Computed values

[LAK on r²SCAN geometries] low-density non-crystalline InGaZnO₄ (mass density 5.24 g/cm³), O atom (neighbours Ga at 1.77 Å (which has 4 O), Zn at 1.96 Å (4 O), Zn at 1.99 Å (4 O); 3.01 Å from the defect) at an O vacancy holding one H (charge -1; as H on metal; the missing O was bonded to 2 Ga and 1 Zn; nearest metals Ga at 1.8 Å, Zn at 2.0 Å, Ga at 2.8 Å, Zn at 3.1 Å and Zn at 3.6 Å) (remark: such values missed their lab check; a learned potential made the glass; it may ionize in a larger cell; metals trap two of the electrons, and in HSE06 such forms are almost never as stable as charge +1): electric quadrupole coupling constant C_Q of the O-17 nucleus = -4.43 MHz, EFG asymmetry parameter η = 0.89